According to ωB97M-V/SMD//B3LYP-D4 with no outer waters, aqueous [Fe(C6H4O2)(OH)(H2O)2]⁻ (distorted trigonal bipyramidal, quintet, ligand bound by 2 phenolic O; ligand, in any protonation state: catecholate) has an IAO-derived charge on the iron atom of 1.36 e, an IAO charge on the catecholate ligand of -1.71 e, an OH ligand charge (IAO) of -0.79 e, an average IAO charge per water ligand of 0.07 e, an IAO charge on the most positive H of 0.429 e and a spin density condensed to the iron atom of 3.74.

According to r2SCAN, a Va_N-O_N pair in AlN (charge -1, Cs symmetry, atom: the defect's O, with 3 Al as neighbours) has an on-site IFC along the stiffest principal axis (rest of the lattice fixed) of 21.6 eV/Å², a self-force constant along the middle principal axis with the rest of the lattice frozen of 15.2 eV/Å² and an on-site force constant along the softest direction (all other atoms fixed) of 5.84 eV/Å².

At the HSE06 on r2SCAN geometries level, the F-43m phase of BP with Si-for-B substitution at 3.12% of the B positions (doping level 1.3×10²¹ cm⁻³) (periodically repeated neutral dopants, lattice constants fixed at the undoped r2SCAN values, no SOC) (remark: this method missed its lab check) shows a Fermi level position above the VBM of 2.165 eV, an electron conductivity effective mass of 0.416 mₑ and an ω_p (unscreened) of 2.11 eV.

According to HSE06 on r2SCAN geometries, an O atom (bonded to 1 In and 2 Ga; 2.52 Å from the defect) (the lower in coupling of 2 such) at an O vacancy holding one H (charge -1; as H on metal; the missing O was bonded to 1 In and 2 Ga; nearest metals Ga at 1.8 Å, Ga at 2.0 Å, In at 2.5 Å, Zn at 3.3 Å and Ga at 3.4 Å) in amorphous In-Ga-Zn-O (In:Ga:Zn = 1:4:1) (remark: such values missed their lab check; a learned potential made the glass; it may ionize in a larger cell; metals trap two of the electrons, and in HSE06 such forms are almost never as stable as charge +1) has a ¹⁷O quadrupolar coupling constant C_Q of 5.07 MHz.